DFT results

interstitial Cl in a-InGaZnO4 at a reduced density of 5.24 g/cm³, where at charge -1 it settles as chloride, Cl forming a 2.40 Å bond to Zn and a 2.66 Å bond to In, Fermi level at the bottom of the conduction band, ½Cl2 as the reference state; r²SCAN (remark: a learned potential made the glass; not checked against measurements; one site in one model); formation energy of the defect in the -1 charge state: -1.35 eV